Simulation summary

Q: What does PBEsol give for MgZn$_{2}$O$_{3}$ (Cmc2$_{1}$, no. 36) (-1% axial strain in the [010] direction)?
A: The energy relative to the unstrained structure is 0.459 meV atom⁻¹ and the uniaxial normal stress (compression negative) is -1.139 GPa.

Q: What does PET-OMat-S (machine-learned potential) give for VMoSi$_{4}$ (Cmmm, no. 65)?
A: The volume per atom is 13.3 Å^3/atom.

Q: What does LDA give for ordered TlCl$_{0.5}$Br$_{0.5}$ (P4/mmm, no. 123)?
A: The C$_{13}$ is 11.03 GPa, the C$_{33}$ is 76.96 GPa and the C$_{44}$ is 3.08 GPa.

Task: estimate the PBEsol result for NbPt$_{2}$S$_{2}$Te$_{4}$ (P3m1, no. 156) ((0001) in-plane biaxial strain of +1%).
Answer: electronic density of states near the Fermi level (within about 0.2 eV) 0.576 states/eV per atom